First-principles data

Compound & Symmetry & Case & Functional & Remark & Result \\
\hline
Pt$_2$Pb$_3$Se$_2$Te$_3$ & R3m & - & SG4 & - & DOS within ~0.2 eV of E$_F$ 0.420 states/eV per atom \\
WZrC$_2$ & P-6 & - & HSE03 & - & cell volume per atom 12.0 Å^3/atom \\
Sr$_3$Sc$_2$Li$_2$O$_5$Se$_2$ & I4/mmm & - & vdW-DF-C09 & - & theoretical smallest direct gap 3.374 eV \\
rubidium tribromide (RbBr$_3$) & P-1 & - & DFT-PBEsol & without LO-TO splitting & highest-frequency Γ mode without LO–TO splitting 166 cm^-1 \\
In$_3$Al$_2$P$_5$ & Imm2 & - & GFN1-xTB (tight binding) & - & bulk modulus B 69 GPa \\
calcium fluorobromide (CaBrF) & F-43m & - & DFT-r2SCAN & - & static ε$_r$ 33.1 \\
BaTiTa$_2$O$_8$ & C2/m & on the lattice of BaTiV2O8 & DFT-HSE06 & - & nearest-neighbor distance averaged over all atoms 1.904 Å; average distance from the Ta site to its 4 nearest neighbors 1.837 Å \\
NaCa$_2$InCl$_6$ & R3 & - & DFT-HSE06 & - & theoretical smallest direct gap 4.513 eV \\
Sc6Co3RuNi2 & I4mm & - & DFT-r2SCAN & - & density ρ 5.874 g/cm³; nearest-neighbor distance averaged over all atoms 2.714 Å; unit-cell parameter a 4.464 Å; unit cell dimension c 18.86 Å; average distance from Ru to its 14 nearest neighbors 2.915 Å; average distance from Co to its 14 nearest neighbors 2.910 Å \\
Na$_2$SrSnTe$_4$ & I-42m & - & DFT-r2SCAN & - & lowest optical phonon frequency at Γ (imaginary shown as negative) 51.55 cm^-1 \\
AlLa & Pm-3m & on the lattice of MgLa & DFT-PBEsol & - & DOS within ~0.2 eV of E$_F$ 0.456 states/eV per atom; average Fermi velocity 4.460 10⁵ m/s; free-carrier plasma energy averaged over all directions 3.048 eV; product of resistivity and electron mean free path, averaged over directions 31.95 10⁻¹⁶ Ω m² \\
BAl$_4$As$_4$Sb & I-4m2 & +3% shear strain between [100] and [001] & DFT-PBEsol & without LO-TO splitting & highest-frequency Γ mode without LO–TO splitting 552 cm^-1 \\